Calculated properties

r2SCAN+U predicts that BaNi2SiO6 (P21/m) has a cell volume per atom of 13.0 Å3/atom.

r2SCAN+rVV10 predicts that Pb₃SrSe₄ (Pm3̄m) has a ρ_calc of 7.27 g/cc, a formation energy with respect to competing phases of -2 meV atom⁻¹ and an energy of cohesion of 3.86 eV/atom.

r2SCAN+rVV10 gives Sn₃Li₂S₄ (R3̄m) a ρ_calc of 4.23 g/cc, a formation energy with respect to competing phases of 160 meV atom⁻¹, an energy of cohesion of 3.57 eV/atom and a Fermi-level density of states of 0.04 per eV per atom.

PBEsol+DMFT at 600 K with a fixed double counting, paramagnetic predicts that Nb₄Ta₁₉MnS₁₆ (Pm) (double counting: fixed, bands: pbesol, kelvin: 600) has a paramagnetic DMFT band gap of 0.0 eV, a maximum single-axis long-lived local moment of the paramagnetic phase from DMFT of 1.97 Bohr magnetons and a largest equal-time local moment ⟨m_z²⟩^(1/2) from dynamical mean-field theory (DMFT) of 2.69 Bohr magnetons.

r2SCAN predicts that SnAg₂SrO₄ (Pc) has an enthalpy of formation of -1.54 eV/atom.

r2SCAN predicts that the (100) surface of Mn4Ir3Al4 (P4/mmm) has a γ_surf of 1.82 J/m2.

r2SCAN gives Ti₃N (P6₂22) a shear modulus of 109 GPa and a modulus of elasticity in tension of 269 GPa.

r2SCAN predicts that SrGe₄ (R3̄m) has a ρ_calc of 5.10 g/cc, a formation energy with respect to competing phases of 54 meV atom⁻¹, an energy of cohesion of 3.75 eV/atom and a Fermi-level density of states of 0.06 per eV per atom.

r2SCAN predicts that Cu₅Ca₆PS₇ (P6₃/mmc) has a cell volume per atom of 19.4 Å3/atom.

r2SCAN predicts that Cu2GaAlS4 (I-42m) has a ρ_calc of 3.97 g/cc, a formation energy with respect to competing phases of 13 meV atom⁻¹ and an energy of cohesion of 4.08 eV/atom.

r2SCAN predicts that VRh₂O₆ (P4₂/mnm) has a ρ_calc of 6.41 g/cc, a formation energy with respect to competing phases of 24 meV atom⁻¹, an energy of cohesion of 5.15 eV/atom and a Fermi-level density of states of 0.28 per eV per atom.

PBEsol+DMFT at 600 K predicts that FeO2 (P42/mnm) (double counting: following, bands: pbesol, kelvin: 600) has a proportion of states on the magnetic ions at that gap's poorer edge of 58 %.

r2SCAN gives GaVTi₄ (P2₁/m) a B0 of 117 GPa.

r2SCAN predicts that KOsO3 (R-3) has a shear modulus of 31 GPa and a modulus of elasticity in tension of 84 GPa.

r2SCAN gives the (100) Sb₂O₃F₄ surface (C2/c) an ionization potential of 10.00 eV.

r2SCAN+rVV10 gives AgInAsO5 (I4/mmm) (remark: the magnetic order is undecided) a maximum magnetic moment on an individual atom of 0.17 Bohr magnetons, a saturation magnetization of 0.12 T, a magnitude of the spin polarization at the Fermi level of 81 % and an energetic preference for ferromagnetism over the lowest-lying alternative ordering of 1 meV per magnetic atom.